Compound	System	Theory	Remark	Result
OH,H-co-terminated Si(100)-(2×1), one OH and one H per dimer, with same-side placement of every OH in the row	etch step (*Si)2(*SiH)Si(OH) + HF(g) + H2O(g) → (*Si)2(*SiH)SiF + H2O(g) + H2O(g) (HF replacing OH, with H2O as the proton's relay), 1.18 nm² cell	r2SCAN+rVV10	-	zero-point vibrational energy correction to the barrier from the adsorbed state -0.01 eV; ZPE(TS) − ZPE(separated reactants) 0.18 eV; zero-point correction to the joint adsorption energy of both molecules before they react 0.19 eV; zero-point energy correction to the reaction energy, from separated reactants to separated products 0.02 eV
amorphous SiO2 with a surface OH density of 4.1 nm⁻²	etch step (*O)3Si(OH) + H2O(g) + NH3(g) → (*O)2Si(OH)2 + *OH + NH3(g) (H2O breaking the Si-O back bond, with NH3 as the proton's relay), at the Si that starts bonded to O at 1.59, O at 1.62, O at 1.64 and O at 1.65 Å, whose 1.62 Å bond breaks, 1.45 nm² cell	r2SCAN+rVV10	one patch of a glass that a learned potential made; one site of one small amorphous model; the saddle covers only part of the step; the surface is metastable, as it has a lower form	ZPE(TS) − ZPE(adsorbed reactant) -0.06 eV; ZPE correction to ETS (referenced to the separated reactants) 0.12 eV
otherwise Cl-terminated Si(001)-(2×1) with rebonded SB steps	reaction CH3* + H* → CH4(g) (recombinative desorption) at two neighbouring rebonded atoms at a step's foot (Si-CH3 and Ge-H), 4.73 nm² cell	r2SCAN+rVV10	-	zero-point correction to the activation barrier -0.12 eV; difference in zero-point energy between the separated products and the reactant state (products minus reactant) 0.00 eV
biaxially strained H-covered Ge(001)-(2×1), ε = −1.5%	reaction H* + H* → H2(g) (recombinative desorption) at the two atoms of one dimer (Ge-H and Ge-H), 2.48 nm² cell	r2SCAN+rVV10	-	zero-point correction to the activation barrier -0.12 eV; difference in zero-point energy between the separated products and the reactant state (products minus reactant) -0.13 eV